rev-vdW-DF2//r2SCAN+rVV10 run on a-HfO₂ (6.7 OH/nm²) bearing O-Ru(EtCp)* formed by O-H* + Ru(EtCp)(dmpd) → O-Ru(EtCp)* + Hdmpd, reaction Ru(EtCp)* + H2 → RuH* + EtCpH, lateral cell area: 1.19 nm² (remark: not checked against measurements; from a constrained structure, not a true saddle; one patch of a glass that a learned potential made; the reference surface relaxed to a lower form) finished: activation energy from the adsorbed state = 0.68 eV, saddle-point energy relative to the isolated reactants = 0.50 eV
ωB97M-V//r2SCAN+rVV10 run on (0001)-oriented hexagonal La₂O₃ with a hydroxyl-terminated surface carrying 10.0 OH sites per nm², reaction O-H* + Ru(dmbd)(CO)3 → O-Ru(CO)3(dmbd·H)* (Ru(dmbd)(CO)3 = tricarbonyl(2,3-dimethylbutadiene)ruthenium), lateral cell area: 1.20 nm² (remark: r2SCAN+rVV10 missed its lab check on barriers; a lower path may exist; other bonds change too; the slab has a lower form; the surface has many forms, and lower ones may exist) finished: activation energy from the adsorbed state = 2.01 eV, saddle-point energy relative to the isolated reactants = 1.14 eV
rev-vdW-DF2//r2SCAN+rVV10 run on bare W(110), reaction C6H9* + H2 → BuCCH + H* at a full inhibitor layer of 1-hexyne (bound by BuCCH → C6H9* + ½ H2; 5.4 per nm²), 1.48 nm² cell (remark: r2SCAN+rVV10 missed its lab check on layers' densities and losses; a barrierless path may exist; a higher saddle may lie on the way; a lower path may exist; the saddle may be that of another motion) finished: activation energy from the adsorbed state = 0.44 eV, saddle-point energy relative to the isolated reactants = 0.45 eV, greatest barrier out of a local minimum on the reaction path = 1.09 eV
r2SCAN+rVV10 run on bare TiN(100), reaction Mn(iPr-amd)2 → Mn(iPr-amd)* + iPr-amd* (Mn(iPr-amd)2 = bis(N,N'-diisopropylacetamidinato)manganese), 1.78 nm² cell (remark: this method missed its lab check on barriers; from a constrained structure, not a true saddle) finished: activation energy from the adsorbed state = 1.09 eV, saddle-point energy relative to the isolated reactants = -1.48 eV
HSE06-D3(BJ)//r2SCAN+rVV10 run on β-Si3N4(0001) with 6.0 OH and 6.0 NH per nm², carrying the product of Mo(cht)(CO)3 → Mo(cht)(CO)2* + CO, reaction Mo(cht)(CO)2* + H2 → MoH(CO)2(cht·H)*, 1.50 nm² cell (remark: not checked against measurements; an approximate top, which may be no true saddle; the precursor's own reaction is doubtful; the slab has a lower form) finished: activation energy from the adsorbed state = 1.38 eV, saddle-point energy relative to the isolated reactants = 1.29 eV
RPBE//r2SCAN+rVV10 run on clean (0001) surface of ruthenium, reaction 2 PC8H18O3* → P2C16H34O5* + H2O* at a full inhibitor layer of octylphosphonic acid (bound by OctPO3H2 → PC8H18O3* + ½ H2; 5.7 per nm²), lateral cell area: 1.57 nm² (remark: r2SCAN+rVV10 missed its lab check on layers' densities and losses; the reference surface relaxed to a lower form) finished: ΔE‡ = 1.19 eV
HSE06-D3(BJ)//r2SCAN+rVV10 run on H/Si(110) (1 H on each first-layer Si), reaction Si3H8 → SiH(SiH3)2* + H* (opening one of the surface's Si-Si bonds), lateral cell area: 1.25 nm² (remark: r2SCAN+rVV10 missed its lab check on barriers) finished: activation energy from the adsorbed state = 2.48 eV, saddle-point energy relative to the isolated reactants = 1.98 eV
RPBE//r2SCAN+rVV10 run on bare Cu(111), reaction C5H9O2* → C5H9O* + O* at a full inhibitor layer of pivalic acid (bound by tBuCOOH → C5H9O2* + ½ H2; 3.4 per nm²), 1.48 nm² cell (remark: r2SCAN+rVV10 missed its lab check on layers' densities and losses) finished: ΔE‡ = 2.25 eV
rev-vdW-DF2//r2SCAN+rVV10 run on methylated amorphous SiO₂ with 2.8 Si-CH₃/nm² and 1.4 OH/nm² (model of SiOCH), reaction Ru(acac)2(CO)2 → Ru(acac)2(CO)* + CO (Ru(acac)2(CO)2 = bis(acetylacetonato)dicarbonylruthenium) at a full inhibitor layer of acetic acid (bound by AcOH + OH* → C2H3O2* + H2O; 0.7 per nm²), lateral cell area: 1.45 nm² (remark: not checked against measurements; crowded by its periodic images; one patch of a glass that a learned potential made; the slab may have a lower form) finished: activation energy from the adsorbed state = 2.29 eV
r2SCAN+rVV10 run on clean (0001) surface of cobalt, reaction Hf(NEtMe)4 → C12H31HfN4* + H* (by C-H scission; Hf(NEtMe)4 = tetrakis(ethylmethylamido)hafnium), lateral cell area: 1.47 nm² (remark: this method missed its lab check on barriers) finished: activation energy from the adsorbed state = 0.67 eV, saddle-point energy relative to the isolated reactants = -1.93 eV
rev-vdW-DF2//r2SCAN+rVV10 run on Si0.5Ge0.5(100), with OH on each dimer's Si and H on its Ge, on alternate sides of the row, reaction O-H* + MoO2Cl2 → O-MoO2Cl* + HCl, 1.22 nm² cell (remark: r2SCAN+rVV10 missed its lab check on barriers; a lower, reacted state exists; one random arrangement of the alloy) finished: activation energy from the adsorbed state = 0.58 eV
optB88-vdW//r2SCAN+rVV10 run on bare cubic TaN(100), distorted, reaction BuSH → SH* + C4H9* (BuSH = butanethiol), 1.54 nm² cell (remark: r2SCAN+rVV10 missed its lab check on barriers; a structure isn't fully relaxed; its electronic state is in doubt; the ideal slab's distortion is peculiar to this cell) finished: activation energy from the adsorbed state = 0.83 eV, saddle-point energy relative to the isolated reactants = -0.49 eV